4H-SiC [#186], As–Ti defect pair (As_Si–Ti_Si), 4H polytype, charge 0, spin 1/2, on the hexagonal site of Si and the quasi-cubic site of Si, about Cs symmetry, nucleus: Si with 4 C at 1.83 to 1.90 Å, 3.11 Å from the atom with the most spin, mean of 2 alike by HSE06 hybrid DFT → ∫(ρ↑ − ρ↓) dV over the atom's Voronoi cell 0.007 electrons, integrated s spin density inside the atomic PAW sphere 0.002 electrons, l = 1 component of the spin population in the atom's PAW sphere 0.003 electrons
cassiterite (SnO₂), substitutional Ca impurity at the Sn site (Ca_Sn), charge 0, spin 1, about C2v symmetry, nucleus: Sn with 6 O at 2.04 to 2.07 Å, 4.73 Å from the atom with the most spin, mean of 4 alike by r²SCAN on HSE06 geometries → ∫(ρ↑ − ρ↓) dV over the atom's Voronoi cell 0.000 electrons
zinc-blende GaP [F-43m], Sn on P's site, charge 0, spin 1/2, about C1 symmetry, nucleus: P with 4 Ga at 2.34 to 2.37 Å, 3.94 Å from the atom with the most spin by DD-PBE0 on HSE06 geometries → ∫(ρ↑ − ρ↓) dV over the atom's Voronoi cell 0.048 electrons
monoclinic HfO₂ [#14], Lu–Ti defect pair (Lu_Hf–Ti_Hf), charge +2, spin 3/2, about C1 symmetry, nucleus: Lu with 7 O at 2.14 to 2.29 Å, part of the defect, 3.89 Å from the atom with the most spin by HSE06 hybrid DFT → ∫(ρ↑ − ρ↓) dV over the atom's Voronoi cell -0.005 electrons, integrated s spin density inside the atomic PAW sphere -0.001 electrons, l = 1 component of the spin population in the atom's PAW sphere -0.002 electrons, d-projected spin magnetization within the atom's PAW sphere -0.009 electrons, f-projected spin magnetization within the atom's PAW sphere 0.004 electrons
monoclinic ZrO₂ [#14], Ga–vacancy defect pair (Ga_Zr–V_O), charge -2, spin 1/2, on the O site with 3 Zr at a mean 2.09 Å, about C1 symmetry, nucleus: Zr with 7 O at 2.05 to 2.28 Å, 3.38 Å from the atom with the most spin by HSE06 hybrid DFT → ∫(ρ↑ − ρ↓) dV over the atom's Voronoi cell 0.047 electrons, integrated s spin density inside the atomic PAW sphere 0.003 electrons, d-projected spin magnetization within the atom's PAW sphere 0.030 electrons
ordered Hf₀.₅Zr₀.₅O₂ [#7], F–Ti defect pair (F_O–Ti_Hf), polar orthorhombic phase, Hf and Zr in alternate (001) planes, charge +2, spin 1/2, on the O site with 1 Hf and 2 Zr at a mean 2.11 Å, about C1 symmetry, nucleus: F with 2 Zr at 2.11 to 2.24 Å and 1 Ti at 2.44 Å, part of the defect, 2.75 Å from the atom with the most spin by PBEsol on HSE06 geometries → ∫(ρ↑ − ρ↓) dV over the atom's Voronoi cell -0.001 electrons
rutile TiO₂, substitutional Ru impurity at the Ti site (Ru_Ti), charge 0, spin 1, about D2h symmetry, nucleus: Ti with 6 O at 1.91 to 1.99 Å, 3.59 Å from the atom with the most spin, mean of 4 alike by DD-PBE0 on HSE06 geometries → ∫(ρ↑ − ρ↓) dV over the atom's Voronoi cell 0.012 electrons
Si, interstitial Be (Beᵢ), charge +1, spin 1/2, about D3d symmetry, nucleus: Si with 4 Si at 2.35 to 2.36 Å, 3.56 Å from the atom with the most spin, mean of 2 alike by PBEsol on HSE06 geometries → ∫(ρ↑ − ρ↓) dV over the atom's Voronoi cell 0.013 electrons
α-Al2O3 [R-3c], Si on Al's site next to Zr on Al's site, charge +1, spin 1/2, about C1 symmetry, nucleus: Al with 6 O at 1.84 to 1.98 Å, 3.57 Å from the atom with the most spin by r²SCAN on HSE06 geometries (remark: this charge is never the stable one) → ∫(ρ↑ − ρ↓) dV over the atom's Voronoi cell 0.002 electrons
HfSiO₄ [#141], Si–Y defect pair (Si_Hf–Y_Hf), charge 0, spin 1/2, about Cs symmetry, nucleus: Y with 8 O at 2.20 to 2.50 Å, part of the defect, 2.5 Å from the atom with the most spin by HSE06 hybrid DFT (remark: a lower, rearranged state exists) → ∫(ρ↑ − ρ↓) dV over the atom's Voronoi cell -0.005 electrons, integrated s spin density inside the atomic PAW sphere -0.001 electrons, l = 1 component of the spin population in the atom's PAW sphere -0.003 electrons, d-projected spin magnetization within the atom's PAW sphere -0.005 electrons
cubic Y₂O₃, substitutional Ni impurity at the Y site (Ni_Y), charge 0, spin 1/2, on the Y site with 6 O at a mean 2.28 Å, about Ci symmetry, nucleus: Y with 6 O at 2.24 to 2.33 Å, 3.96 Å from the atom with the most spin, mean of 2 alike by PBEsol on HSE06 geometries → ∫(ρ↑ − ρ↓) dV over the atom's Voronoi cell 0.000 electrons
AlN, Hf–Sc defect pair (Hf_Al–Sc_Al), charge 0, spin 1/2, about C1 symmetry, nucleus: Hf with 4 N at 2.02 to 2.09 Å, part of the defect, 3.02 Å from the atom with the most spin by PBEsol on HSE06 geometries → ∫(ρ↑ − ρ↓) dV over the atom's Voronoi cell 0.248 electrons
α-quartz SiO2 [P3221], F on O's site next to Zr on Si's site, charge 0, spin 1/2, about C1 symmetry, nucleus: Si with 4 O at 1.61 to 1.62 Å, 4.83 Å from the atom with the most spin by HSE06 hybrid DFT (remark: this charge is never the stable one) → ∫(ρ↑ − ρ↓) dV over the atom's Voronoi cell 0.009 electrons, integrated s spin density inside the atomic PAW sphere 0.004 electrons, l = 1 component of the spin population in the atom's PAW sphere 0.005 electrons, d-projected spin magnetization within the atom's PAW sphere 0.001 electrons
zinc-blende Si₀.₅Ge₀.₅, substitutional Mn impurity at the Si site (Mn_Si), an ordered alloy, charge +1, spin 1, about Td symmetry, nucleus: Ge with 4 Si at 2.40 to 2.41 Å, 6.07 Å from the atom with the most spin, mean of 12 alike by HSE06 hybrid DFT (remark: may be spin-contaminated) → ∫(ρ↑ − ρ↓) dV over the atom's Voronoi cell -0.025 electrons, integrated s spin density inside the atomic PAW sphere -0.001 electrons, l = 1 component of the spin population in the atom's PAW sphere -0.017 electrons, d-projected spin magnetization within the atom's PAW sphere -0.001 electrons
hexagonal La₂O₃ [#164], substitutional Sc impurity at the La site (Sc_La), charge -1, spin 1/2, about Cs symmetry, nucleus: La with 7 O at 2.36 to 2.84 Å, 5.34 Å from the atom with the most spin by r²SCAN on HSE06 geometries (remark: the cell is far too small for this state) → ∫(ρ↑ − ρ↓) dV over the atom's Voronoi cell 0.062 electrons